DFT results

Crystal  Space group  Method  Remark  Heat of formation [eV atom⁻¹]
CsTlRuCl6  F-43m  TM  doubtful: it includes the strain energy of another functional's geometry  -1.15
Ca1 Ni2 Sb2  P4/nmm  r2SCAN-L  doubtful: it includes the strain energy of another functional's geometry  -0.51